Computed values

formula & space group & case & method & result & experiment \\
\hline
CaAu5Ge2 & Immm & - & DFT (PBEsol) & density of states within about 0.2 eV of the Fermi level 0.325 states/eV per atom & - \\
NpS2 & P4/nmm, No. 129 & - & HSE06 hybrid DFT & density of states within about 0.2 eV of the Fermi level 0.185 states/eV per atom; spin polarisation near the Fermi level 25.30 %; largest spin moment on one atom 3.672 μB & - \\
Pd3Zr & Pm-3m, No. 221 & - & DFT (PBEsol) & density of states within about 0.2 eV of the Fermi level 0.402 states/eV per atom; mean Fermi velocity 2.582 10⁵ m/s; shear modulus (Hill average) 90.14 GPa; Young's modulus (Hill average) 234.7 GPa; elastic constant C11 291.4 GPa; elastic constant C12 150.2 GPa & - \\
Zr2Ir3CuSi4 & P-4m2 & +3% biaxial strain in the (001) plane & r2SCAN+SOC & density of states within about 0.2 eV of the Fermi level 0.452 states/eV per atom & - \\
Ga3Pt4HfSr2 & P-4m2, No. 115 & - & r2SCAN meta-GGA & density of states within about 0.2 eV of the Fermi level 0.592 states/eV per atom & - \\
VRuFeIn & F-43m & on the lattice of TaRuFeIn & DFT-LDA & density of states within about 0.2 eV of the Fermi level 0.372 states/eV per atom; mean Fermi velocity 2.011 10⁵ m/s; largest spin moment on one atom 0.000 μB & - \\
Sn2PbSi5 & Cmm2 & - & LAK & density of states within about 0.2 eV of the Fermi level 0.024 states/eV per atom & - \\
Tl6PtSr & P4/mmm, No. 123 & - & OFR2 & density of states within about 0.2 eV of the Fermi level 0.377 states/eV per atom & - \\
Ga2Hf6Si & P4/mmm, No. 123 & - & r2SCAN meta-GGA & density of states within about 0.2 eV of the Fermi level 0.912 states/eV per atom & - \\
MnFe2Pt2Ni5 & P4mm & -3.6% uniaxial strain along [001], other dimensions held & DFT (PBEsol) & density of states within about 0.2 eV of the Fermi level 1.341 states/eV per atom; spin polarisation near the Fermi level -29.54 %; largest spin moment on one atom 3.067 μB; energy relative to the unstrained cell 13.79 meV/atom; uniaxial stress, positive in tension -10.15 GPa & - \\
AlCuNb & Imma, No. 74 & - & PBEsol+SOC & density of states within about 0.2 eV of the Fermi level 0.527 states/eV per atom & - \\
D019 GaFe3 & - & -1.5% (0001) biaxial strain & DFT (PBEsol) & density of states within about 0.2 eV of the Fermi level 0.813 states/eV per atom; spin polarisation near the Fermi level 16.10 %; largest spin moment on one atom 2.098 μB; magnetocrystalline anisotropy (positive for an easy axis) -0.132 meV/atom; magnetocrystalline anisotropy per volume (positive for an easy axis) -1.866 MJ/m³; orbital moment of the most magnetic element 0.050 μB & unstrained GaFe3 (Fm-3m): ordered moment = 1.5 μB (for Fe, 298 K, site A) \\
B2 LaP & - & - & HSE12s & density of states within about 0.2 eV of the Fermi level 0.210 states/eV per atom; mean Fermi velocity 5.022 10⁵ m/s & - \\
Hf4C2AsSe & P-6m2, No. 187 & - & v2-sregTM & density of states within about 0.2 eV of the Fermi level 0.323 states/eV per atom & - \\
Ga3CoTi4 & Pmm2, No. 25 & in the unit cell of Zr4CoGa3 & r2SCAN meta-GGA & density of states within about 0.2 eV of the Fermi level 0.962 states/eV per atom & - \\
Ag3RbI6 & Cmmm, No. 65 & - & HSE06 hybrid DFT & density of states within about 0.2 eV of the Fermi level 0.237 states/eV per atom & - \\
Cu2Mo5Ru & P-6m2, No. 187 & - & DFT (PBEsol) & density of states within about 0.2 eV of the Fermi level 1.104 states/eV per atom & - \\
Mn2NiIn3 & P4/mmm & - & DFT (PBEsol) & density of states within about 0.2 eV of the Fermi level 0.642 states/eV per atom; spin polarisation near the Fermi level -18.33 %; largest spin moment on one atom 3.104 μB & - \\
ordered ScSe0.2S0.8 & Immm, No. 71 & - & r2SCAN+D3(BJ) & density of states within about 0.2 eV of the Fermi level 0.529 states/eV per atom & - \\
MnRuSe2 & P-4m2 & - & rev-vdW-DF2 & density of states within about 0.2 eV of the Fermi level 0.579 states/eV per atom; mean Fermi velocity 3.112 10⁵ m/s; spin polarisation near the Fermi level -15.42 %; largest spin moment on one atom 2.515 μB; magnetocrystalline anisotropy (positive for an easy axis) -0.010 meV/atom; magnetocrystalline anisotropy per volume (positive for an easy axis) -0.081 MJ/m³ & - \\
L12 Al3Ti & - & -1.5% (001) biaxial strain & HSE06 hybrid DFT & density of states within about 0.2 eV of the Fermi level 0.437 states/eV per atom; mean Fermi velocity 6.699 10⁵ m/s & - \\
Cu3BeS4 & P-43m, No. 215 & - & AM05 & density of states within about 0.2 eV of the Fermi level 0.550 states/eV per atom & - \\
BiSnAu & F-43m, No. 216 & - & rVV10 & density of states within about 0.2 eV of the Fermi level 0.442 states/eV per atom; mean Fermi velocity 7.217 10⁵ m/s; shear modulus (Hill average) 9.83 GPa; Young's modulus (Hill average) 27.98 GPa; energy relative to the I4mm structure -43.60 meV/atom; Poisson's ratio (Hill average) 0.422 & - \\
Ag7Pt3 & C2/m, No. 12 & +1.5% (001) biaxial strain & DFT (PBEsol) & density of states within about 0.2 eV of the Fermi level 0.367 states/eV per atom; energy relative to the unstrained cell 4.059 meV/atom; mean in-plane stress, positive in tension 2.703 GPa & - \\
InAgSr6 & I4/mmm, No. 139 & under uniaxial strain of +0.75% in the [110] direction & DFT (PBEsol) & density of states within about 0.2 eV of the Fermi level 0.943 states/eV per atom; energy relative to the unstrained cell 0.105 meV/atom; uniaxial stress, positive in tension 0.190 GPa & - \\
Ni7V & P-6m2, No. 187 & - & DFT-LDA & density of states within about 0.2 eV of the Fermi level 1.472 states/eV per atom & - \\
CrRaF6 & R-3m, No. 166 & in the unit cell of RaMoF6 & LAK & density of states within about 0.2 eV of the Fermi level 0.634 states/eV per atom; spin polarisation near the Fermi level 100 %; largest spin moment on one atom 2.072 μB & - \\
Ti3Mo3C4 & P3m1 & - & mBEEF & density of states within about 0.2 eV of the Fermi level 0.682 states/eV per atom & - \\
CuRhHf4 & Cmmm, No. 65 & - & DFT (PBEsol) & density of states within about 0.2 eV of the Fermi level 0.540 states/eV per atom & - \\
Hf3Zr3PdSb2 & P-62m & +3% biaxial strain in the (0001) plane & WC & density of states within about 0.2 eV of the Fermi level 0.575 states/eV per atom & - \\
VTa3C4 & Pm-3m, No. 221 & under uniaxial strain of +1.6% in the [001] direction & AM05 & density of states within about 0.2 eV of the Fermi level 0.447 states/eV per atom & - \\
Zr4AuC2As & P-6m2 & - & vdW-DF2 & density of states within about 0.2 eV of the Fermi level 0.502 states/eV per atom & - \\